Simulation summary

PET-OMat-S (machine-learned potential) gives Fe₄IrAl₅ (P4/mmm) (-0.8% equibiaxial strain in (001)) a cell volume per atom of 12 Å³ per atom.
HSE06 predicts that ZnNi2Br6 (P-31m) has a computed band gap of 3.5 eV.
HSE06 predicts that MgZrNi₄ (F4̄3m) has a cell volume per atom of 13 Å³ per atom.
HSE06 predicts that RhSnTe (P2₁/c) (-3% equibiaxial strain in (010)) has a cell volume per atom of 21 Å³ per atom.
LDA gives SrClI (C2/m) an effective mass of electrons of 0.31 m₀.
LDA (VWN) gives CaNiGa6 (P4/mmm) a density of states within about 0.2 eV of the Fermi energy of 0.285 states/eV per atom.
rev-vdW-DF2 gives gray As (R-3m) (-1.2% biaxial strain in the (0001) plane) a strain energy of 2.774 meV atom⁻¹ and a mean in-plane normal stress in the tension-positive convention of -1.730 GPa.
PBEsol predicts that Sc₅HfN₅ (C2/m) has a cell volume per atom of 12 Å³ per atom.
GW (G0W0@r2SCAN) predicts that TiPtS₂Se₂ (Pm) has a computed minimum vertical band gap of 0.963 eV.
r²SCAN gives FeVO4 (C2/m) (remark: not the ground state) a formation energy from the elements of -2.1 eV per atom. When FeVO4 (P-1) is measured, the formation enthalpy is -277.72 kcal/mol (298 K).
PBEsol predicts that Pt₃AuSn₈ (R3̄) (under 6 GPa pressure) has a computed band gap of 0.0 eV.
HSE06+D3 gives C₃H₄I₂O₂ (P2₁/c) (under 1.5 GPa pressure) a computed minimum vertical band gap of 3.728 eV.
r²SCAN gives Cs₂MnI₆ (Fm3̄m) a formation energy from the elements of -1.2 eV per atom.
HISS gives C9H11ClN2O (P-1) (at 2 GPa) a computed band gap of 3.8 eV.
vdW-DF3-opt1 predicts that Rb₂PdS₂ (Cmc2₁) has a computed band gap of 1.1 eV.
r²SCAN predicts that NaGaO₂ (P6₃/mmc) (in the unit cell of CuGaO₂) has a ⟨dNN⟩ of 1.932 angstrom and an average nearest-neighbor distance at the 2-coordinate Na site of 1.924 angstrom.